DFT results

According to r2SCAN with HSE06 band edges, Li on Zn's site in Ag2ZnSiSe4 (space group I-4) (in the growth that favours it most) has a formation energy (EF = Eg/2) of -0.03 eV.